formula  space group  system  theory  remark  result
BaIrRhCu intermetallic  R3m  (11$\bar{2}$0) facet, thickness t = 8.7 Å  DFT (LDA)  doubtful  work function 3.42 eV
InSn$_3$ intermetallic  P6$_3$/mmc  (0001) facet, thickness t = 5.5 Å  DFT-PBEsol  -  mean distance to the nearest neighbour 3.259 Å; distance between the film's outermost nuclei 2.735 Å; shortest distance between two atoms 3.241 Å
Mn4SnO8  C2/m  neutral O vacancy (site 1 of 3), 26-atom cell, from the pure elements  DFT-PBEsol  not the ground state  defect formation energy 3.36 eV
ordered Mg$_{0.5}$Cd$_{0.5}$Te  Pmc2$_1$  -  DFT-HSE06  -  lattice constant a 4.614 Å; lattice constant b 7.959 Å; lattice constant c 7.529 Å
PdAu$_5$Cu$_8$ intermetallic  Cmmm  -  DFT-r2SCAN  doubtful: the cell and its end members may not have kept one structure  energy of mixing from Au3Cu4 and Pd3Cu4 in the I4/mmm structure -6.341 meV/atom
Ta$_2$MoWSi$_2$C$_6$  Cm  -  PET-OMAD-S (machine-learned potential)  -  energy of formation 0.22 eV/atom
IrZnGa$_4$ intermetallic  I4/mcm  V$_{\mathrm{Ir}}^{0}$ center, 24 atoms per supercell, pure elements as reference  DFT-r2SCAN  -  defect formation energy 2.21 eV
manganese rhodium nitride Mn$_3$RhN  P$\bar{4}$m2  Al$_{\mathrm{Rh}}$ center, 1 out of 8  DFT-PBEsol  -  substitution energy -0.25 eV
VFeRh14  P4/mmm  neutral Fe-on-Rh antisite (site 2 of 5), 32-atom cell  DFT-r2SCAN  -  density of states within about 0.4 eV of the Fermi level 1.032 states/eV per atom; spin polarisation near the Fermi level 0.32 %; net spin moment of the cell 11.7 μB; largest spin moment on one atom 3.442 μB
Y$_2$Sc$_2$Ge$_2$N(100)  I4/mmm  thickness t = 10.6 Å  DFT-r2SCAN  -  surface energy 1.48 J/m2
ordered W$_{0.4}$Mo$_{0.6}$N  P$\bar{6}$m2  P$_{\mathrm{N}}$ center (site 1 of 3), dopant: P, 20%  DFT-r2SCAN  -  lattice constant a 2.914 Å; lattice constant c 14.87 Å; mean distance from the doped site to its 6 nearest neighbours 2.438 Å; change in volume per atom 7.276 %
molybdenum phosphide Mo$_2$P$_3$  P$\bar{6}$m2  -  v2-sregTM  -  density of states within about 0.4 eV of the Fermi level 0.215 states/eV per atom
K₂MnH₆(1 1 0)  Fm-3m  slab thickness = 8.6 Å  DFT-HSE06  -  distance between the film's outermost nuclei 7.864 Å; shortest distance between two atoms 1.635 Å
tantalum silicide Ta$_2$Si  I4/mcm  -  MVS  -  density of states within about 0.4 eV of the Fermi level 0.493 states/eV per atom
indium aluminum selenide InAlSe$_3$  -  As$_{\mathrm{Se}}$ center (next to 3 Al) in a sheet, dopant: As, 8.33%  DFT-HSE06  -  computed gap between filled and empty levels 0.000 eV
yttrium indium selenide YInSe$_2$  R3m  (11$\bar{2}$0) facet, thickness t = 4.0 Å  r²SCAN+SOC  -  electron affinity 3.15 eV
InAlGaP2As  C2  -  DFT (LDA)  doubtful: it includes the strain energy of another functional's geometry  energy of formation -0.37 eV/atom
Ge2O3  -  Se substituting for O in a sheet, 1 in 18  revTPSS  doubtful  ionization energy 5.80 eV
TiRu$_2$Pt$_2$Al$_3$ intermetallic  P4mm  (110) facet, thickness t = 6.5 Å  DFT-r2SCAN  -  work function 4.68 eV
scandium copper gallium oxide ScCu$_4$Ga$_3$O$_8$  P2/m  -  DFT-PBEsol  -  computed widest gap near the Fermi level 1.083 eV; computed gap between filled and empty levels 1.083 eV
V$_4$InC$_2$Sb  P$\bar{6}$m2  -  HSE12  -  density of states within about 0.4 eV of the Fermi level 0.394 states/eV per atom
Hf4Ti2Al3C3  C2/c  -  PET-OMAD-S (machine-learned potential)  -  bulk modulus 127 GPa
Ca$_3$Cd$_4$ intermetallic  Immm  -  BEEF-vdW  -  volume 29.6 Å³/atom
copper zinc bromide Cu$_2$ZnBr$_4$  P$\bar{4}$2m  -  BLYP  -  mean electron mass 0.27 m_e
neptunium rhodium germanide NpRh$_2$Ge$_2$  I4/mmm  (100) facet, thickness t = 6.1 Å  DFT-PBEsol  -  work function 4.08 eV
iridium germanide IrGe$_4$  P3$_1$21  Be$_{\mathrm{Ir}}$ center, 1 out of 6  DFT-r2SCAN  -  lattice constant a 6.219 Å; lattice constant c 7.831 Å; mean distance from the doped site to its 8 nearest neighbours 2.565 Å; change in volume per atom -0.061 %
BaSrAl4O8  P-31m  neutral Ba interstitial, 42-atom cell, from the pure elements  rev-vdW-DF2  doubtful: it includes the strain energy of another functional's geometry  defect formation energy 5.44 eV
calcium silver nitride Ca$_6$Ag$_{16}$N  Im$\bar{3}$m  C$_{\mathrm{i}}^{0}$ center, 46 atoms per supercell, pure elements as reference  DFT (LDA)  doubtful: it includes the strain energy of another functional's geometry  defect formation energy 0.97 eV
strontium nickel silicide SrNiSi$_2$  R3m  -  DFT-HSE06  doubtful: it includes the strain energy of another functional's geometry  energy of formation -0.50 eV/atom
LaPdIn2  -  (001) film, about 11 Å thick, with Cd for the outermost In  HISS  -  computed band gap 0.00 eV
Ga3Al5As7Sb  Cm  Sn substituting for Ga (site 2 of 3), 1 in 6  r²SCAN+D3(BJ)  -  computed widest gap near the Fermi level 1.176 eV; computed gap between filled and empty levels 0.000 eV
potassium actinium chloride KAcCl$_4$  P4/mmm  Cs$_{\mathrm{K}}$ center, 1 out of 4  DFT-r2SCAN  -  substitution energy 0.15 eV